Computed values

Within LDA, Hf0.5Zr0.5O2:Gd (Pca2₁, 6.25% cation-site substitution, 1.56% of O sites vacant for charge balance) (epitaxially strained to the (111) plane of the polar phase at 0% biaxial strain, in its own lowest-energy orientation, single Hf15Zr15Gd2O63 SQS) (remark: not checked against measurements) is found to have a relative energy (polar Pca2_1 film = 0) of 0.0 meV per formula unit.

Within optB88-vdW//rev-vdW-DF2, RhCl(PF3)2 on the mixed aluminum/rhodium-terminated RhAl (110) surface (remark: the same calculation in rev-vdW-DF2 missed its lab check on binding energies; some starts fell apart, so it may be short-lived) is found to have an adsorption Gibbs free energy ΔG_ads(T, p) at T = 200 °C and p = 10 Pa, harmonic approximation of -1.76 eV, an adsorption Gibbs free energy ΔG_ads(T, p) at T = 300 °C and p = 10 Pa, harmonic approximation of -1.48 eV and an adsorption Gibbs free energy ΔG_ads(T, p) at T = 400 °C and p = 10 Pa, harmonic approximation of -1.21 eV.

hexagonal AlN (aluminum nitride) [P63mc] (wurtzite-type, equal biaxial tensile strain parallel to (10-10), out-of-plane lattice parameter optimized) was studied in r²SCAN, where its effective elastic constant of the slowest sound wave at a biaxial strain of 14% equals 49.7 GPa.

The reaction O-H* + Ta(NMe2)5 → O-Ta(NMe2)4* + HNMe2 (Ta(NMe2)5 = pentakis(dimethylamido)tantalum) at a full inhibitor layer of (dimethylamino)trimethylsilane (bound by SiMe3(NMe2) + H* → SiC3H9* + C2H7N; 0.7 per nm²) on methylated amorphous SiO2 (a model of SiOCH), with 2.8 Si-CH3 and 1.4 OH per nm² (1.45 nm² cell) was studied in rev-vdW-DF2//r2SCAN+rVV10 (remark: not checked against measurements; one patch of a glass that a learned potential made; the slab may have a lower form), where its ΔETS (vs. separated reactants) equals 0.23 eV, its activation barrier relative to the adsorbed state equals 0.93 eV, its TS energy on the inhibited surface relative to that on the uninhibited surface, each at its best site equals 1.04 eV, its ΔE, separated reactants → adsorbed products equals -0.82 eV and its overall energy change of reaction from isolated reactants to isolated products equals -0.48 eV.